Calculated properties

| Compound | System | Theory | Remark | Result |
|---|---|---|---|---|
| α-cristobalite SiO2(101) surface with 4.9 single silanols/nm² | etch step (*O)3Ge(OH) + HF(g) + H2O(g) → (*O)3GeF + H2O(g) + H2O(g) (HF replacing OH, with H2O as the proton's relay; Ge in place of the reacting Si atom), 1.63 nm² cell | r2SCAN+rVV10 | not checked against measurements | total adsorption energy of the two co-adsorbed reactants (negative for exothermic adsorption) -1.37 eV; ΔE (separated reactants → separated products) -0.09 eV; reaction energy from separated reactants to adsorbed products -1.20 eV; combined desorption energy of the two volatile products 1.11 eV |
| silicon (100)-(2×1) with a single hydrogen on each dimer atom | etch step (*Si)2SiF2 + HF(g) + H2O(g) → (*Si)SiF3 + *SiH + H2O(g) (HF breaking the Si-Si back bond, with H2O as the proton's relay; once the site has reacted with 1 HF), 1.18 nm² cell | RPBE//r2SCAN+rVV10 | not checked against measurements | total adsorption energy of both molecules before reaction, negative if bound -0.10 eV; ΔE_rxn (separated reactants → separated products) -0.73 eV; reaction energy from the separated reactants to the adsorbed products, before desorption -0.50 eV; ΔE_des of the gaseous product -0.23 eV |